DFT results

Compound & Space group & Functional & net spin moment [μB per atom] \\
\hline
Th3OsH4O4 & P4/mmm & r2SCAN+rVV10 & 0.00 \\